Cs3Fe2Br9 (space group P63/mmc) / r2SCAN+U+rVV10 / net moment: 0.00 μB/atom
CsNaHg2F8 (space group P-1) / r2SCAN shifted to the HSE06 gap / refractive index at long wavelengths: 1.71 / electronic permittivity: 2.91 / refractive index at 589 nm: 1.87 / birefringence at long wavelengths: 0.351 / birefringence at 589 nm: 0.609 / onset of direct absorption at 1 per μm: 2.37 eV
Y5PTe5 (space group C2/m) / r2SCAN+rVV10 / elastic constant (C11): 112 GPa / elastic constant (C12): 16.9 GPa / elastic constant (C13): 34.5 GPa / elastic constant (C22): 152 GPa / elastic constant (C23): 17.5 GPa / elastic constant (C33): 113 GPa
LiScCr2O8 (space group I-4m2) / r2SCAN shifted to the HSE06 gap / onset of direct absorption at 1 per μm: 3.36 eV / computed onset above band gap: 0.23 eV / onset of direct absorption at 10 per μm: 3.91 eV / direct absorption at 589 nm: 0.00 per μm / efficiency of an ideal solar cell 0.5 μm thick by direct absorption: 1.8 %
Ba3Au8 (space group Immm) / DFT-r2SCAN / states at the Fermi level: 0.27 per eV per atom
La2Pt4Ga3P (space group P-4m2) / DFT-r2SCAN / wavelength (dip in reflectance): 570 nm / reflectance (dip in reflectance): 45 %
La2Zn2N3 (space group C2/m) / DFT-r2SCAN / colour CIELAB (L*): 58 / colour CIELAB (a*): -3 / colour CIELAB (b*): -4 / colour CIELAB (C*): 5
(Cl3)(AsF6) (space group P21/c) / r2SCAN+rVV10 / electron mass (at 3° from c): 20 m_e / electron mass (at 3° from the normal to the bc plane): 27 m_e
GdNiSb2 (space group P4/nmm) / DFT-r2SCAN / width of hyperbolic range: 0.00 eV / mean interband ε2 from 800 to 2500 nm: 36
RbPuS4 (space group P4/nbm) / DFT-r2SCAN / hole mass (in the ab plane): 3.2 m_e
Nb2ZnAl3 (space group P63/mmc) / DFT-r2SCAN / bulk modulus: 154 GPa
FrAlP2S7 (space group C2) / r2SCAN+rVV10 / nearest neighbours (P–S): 2.02 Å / nearest neighbours (Al–S): 2.41 Å / nearest neighbours (Fr–S): 3.58 Å